DFT results

DFT-PBEsol predicts that an Al3Au2IrZrHf2(0 1 0) slab (Amm2, No. 38) (17.5 Å film) has a workfunction of 3.77 eV.